| compound | space group | case | measured | functional | net magnetic moment [μB/atom] |
|---|---|---|---|---|---|
| Heusler Co2FeSi | - | uniaxial [111] strain of -1.5% | unstrained Co2FeSi (full Heusler, Fm-3m): saturation moment per atom = 1.48 μB | DFT (PBEsol) | 1.29 |
| TiMoIrO9 | P4mm, No. 99 | - | - | DFT (PBEsol) | 0.03 |